Simulation summary

CuSbOSe (R3m, No. 160) was studied in PBEsol, where its min. optical phonon freq. at Γ (imag. as negative) equals 41.74 cm^-1.
Experiment gives unstrained BaZrO3 (Pm-3m) an electronic permittivity of 4. cubic barium zirconium oxide (+1.5% biaxial strain in the (001) plane) was studied in PBEsol, where its min. optical phonon freq. at Γ (imag. as negative) equals 71.61 cm^-1 and its average ε∞ equals 4.939.
SnHfSrPbO6 (Pmmm, No. 47) (at 12 GPa) was studied in MACE-MPA-0 (machine-learned potential), where its min. optical phonon freq. at Γ (imag. as negative) equals -170.1 cm^-1.
Within PBE+D3, BaS (barium monosulfide) (P6_3/mmc, No. 194) (+2.4% uniaxial strain along [1-100]) is found to have a min. optical phonon freq. at Γ (imag. as negative) of 46.62 cm^-1.
Within PBE, GaInSbAs (Pmm2, No. 25) is found to have a min. optical phonon freq. at Γ (imag. as negative) of 49.30 cm^-1.
Within vdW-DF-cx, a two-dimensional crystal of MgI2 (magnesium diiodide) (-1.6% uniaxial strain in its plane, at right angles to a shortest lattice vector) is found to have a min. optical phonon freq. at Γ (imag. as negative) of 61.85 cm^-1.
Within r2SCAN, Bi3Li2NaS6 (C2/m, No. 12) (+3% biaxial strain in the (010) plane, other dimensions held) is found to have a min. optical phonon freq. at Γ (imag. as negative) of -100.1 cm^-1, an average ε∞ of 8.002 and a n_avg (long-wavelength limit, mean over directions) of 2.829.
Li2MnO2 (P-3m1) (+1.5% uniaxial strain along [0001]) was studied in PBEsol, where its min. optical phonon freq. at Γ (imag. as negative) equals 153.3 cm^-1.
Within PET-OMat-S (machine-learned potential), VCaBaO4 (I4mm, No. 107) is found to have a min. optical phonon freq. at Γ (imag. as negative) of -54.71 cm^-1.
Within PBEsol, SnSi9 (I-4m2) (+1% uniaxial strain along [001]) is found to have a min. optical phonon freq. at Γ (imag. as negative) of 69.70 cm^-1.
Within PBE, Sn2ScIn (Fm-3m) is found to have a min. optical phonon freq. at Γ (imag. as negative) of 66.15 cm^-1.
Within LDA, PbSnAsF (Amm2) (remark: doubtful) is found to have a min. optical phonon freq. at Γ (imag. as negative) of -126.9 cm^-1.